crystal  method  remark  result
cubic ScB₁₂(110) with a cubic Al(111) overlayer  r²SCAN+rVV10  -  work of separation 2.52 J/m²; shortest distance across 2.13 Å; contact potential -1.24 eV
MoSSe on ZrSSe  r²SCAN+rVV10  -  binding energy 15.8 meV/Å²; spacing 3.49 Å; interface dipole -0.0923 eV
single-layer MoSSe (S side down) in contact with Nb₂CS₂  r²SCAN+rVV10  -  unrelaxed work of separation 0.364 J/m²; spacing 3.08 Å; work function of the contact 5.78 eV; change of vacuum level on adding the sheet -0.933 eV
Ga₀.₀₆₂₅In₀.₉₃₇₅As/In₀.₇₅Al₀.₂₅As₀.₈₇₅Sb₀.₁₂₅ heterojunction, (001) orientation, at the in-plane lattice constant of In₀.₈₇₅Al₀.₁₂₅As  HSE06 + SOC  -  electron barrier from the first layer into the second 0.312 eV; hole barrier from the first layer into the second -0.0109 eV; theoretical first layer's gap 0.322 eV; theoretical second layer's gap 0.623 eV
Fm-3m InTe(100) on P42/mnm ZnF2(100)  r²SCAN+rVV10 with HSE06 band edges  this method failed a lab check: a barrier's change between two metals on one substrate  electron barrier 0.496 eV; hole barrier 5.66 eV
cubic ThO₂(111) with a tetragonal Pt₂Si(101) overlayer  r²SCAN+rVV10  -  shortest distance across 2.23 Å; interface dipole 1.57 eV
GaSe(0001) (P6̄m2) grown on tetragonal Bi₂O₂Se(101)  r²SCAN+rVV10 with HSE06 band edges  -  valence offset (film less substrate) -0.596 eV; conduction offset (film less substrate) 0.236 eV
Fm-3m RbCl(100) on Fm-3m LuN(100), fit 2  r²SCAN+rVV10  -  work of separation 0.317 J/m²; shortest distance across 3.10 Å; interface dipole -0.972 eV